Computed values

Q: What does optB86b-vdW give for Ta2Se in P-3m1, trigonal?
A: The magnetic moment is 0.00 μ_B/atom.

Task: estimate the r²SCAN+rVV10 result for Y6CaTe8 in Fm-3m, cubic.
Answer: magnetic moment 0.00 μ_B/atom

Q: What does r²SCAN+rVV10 give for Sb8Se3 in R-3m, rhombohedral?
A: The magnetic moment is 0.00 μ_B/atom.

Q: What does r²SCANh give for Ag4ZrIr3S8O32 in P-1, triclinic (remark: the magnetic order is undecided)?
A: The magnetic moment is 0.02 μ_B/atom.